Simulation summary

compound & symmetry & case & theory & remark & result \\
\hline
Tb6FeBi2 & #189 & - & r2SCAN+rVV10 & 4f moments left out; the magnetic order is undecided & maximum local magnetic moment 2.68 Bohr magnetons; magnetization 0.00 T; absolute DOS spin polarization at EF 0.00 %; energy advantage of parallel spin alignment over the best alternative arrangement -2 meV per magnetic atom \\
Ra2Pb(AsO4)2 & #166 & - & r²SCAN & - & ρ_calc 7.39 g/cm^3; formation energy ΔEcp relative to the most competing phases 20 meV per atom; cohesive energy (E_coh) 4.73 eV/atom \\
Fe5Si3 & #193 & neutral vacancy on the iron sublattice (VFe), iron chemical potential at its upper limit & r²SCAN & - & formation enthalpy 1.12 eV \\
powellite (calcium molybdate) & - & (114) surface & r²SCAN & - & γ_surf 0.65 J m⁻² \\
Ag8Hg3Sn4NbSe16 & P1 & (011) surface & r2SCAN+rVV10 & - & γ_surf 0.29 J m⁻² \\
Ruddlesden–Popper Ba3Sn2O7 & - & - & r2SCAN+rVV10 & - & compression modulus 131 GPa \\
K3OCl & Pnma & (121) surface & r2SCAN+rVV10 & - & γ_surf 0.37 J m⁻² \\
La2Te5(010) slab & #63 & - & r2SCAN+rVV10 & - & γ_surf 0.18 J m⁻² \\